DFT results

| Formula | Space group | Case | Theory | Remark | Initial-state chemical shift of the hafnium 4f binding energy, referenced to the perfect host, for the atom with the 3rd highest value among 3 distinct kinds located 2.1 Å from the centre of the defect [eV] | Initial-state Hf 4f core-level shift (ΔBE) from pristine bulk for one atom in the shell 2.1 Å from the defect center, ranked 2nd of the shell's 3 site classes by decreasing value [eV] | Initial-state Hf 4f ΔBE referenced to the defect-free host (1 atom, distance to defect center 2.1 Å, algebraic maximum over 3 nonequivalent sites at that distance) [eV] | Hf 4f binding energy shift relative to defect-free bulk in the initial-state approximation (single atom 3.1 Å from the defect centre) [eV] |
|---|---|---|---|---|---|---|---|---|
| monoclinic HfO2 | P21/c | N interstitial (N_i), O site (3 × Hf, 2.04–2.14 Å), q = -1 | r2SCAN meta-GGA | such values missed their lab check, which had only other elements; the frozen core may make Hf's shifts 10 to 20% too large | -0.41 | -0.30 | -0.18 | -0.12 |